First-principles data

Compound & Symmetry & System & Functional & Remark & Surface energy [J/m2] \\
\hline
breithauptite (NiSb) & P63/mmc & (10-10) surface, 6.8 Å film & r²SCAN & doubtful: it includes the strain energy of another functional's geometry & 0.96 \\
strontium hydride(1 1 1) slab & No. 225 & film thickness 10.2 Å & PET-OMAD-S (machine-learned potential) & - & 0.37 \\
lithium orthothiophosphate(1 0 0) slab & No. 121 & film thickness 8.4 Å & LDA & doubtful: it includes the strain energy of another functional's geometry & 0.66 \\
GaBP$_{2}$(1 0 0) slab & No. 115 & film thickness 15.8 Å & GGA-PBE & - & 0.81 \\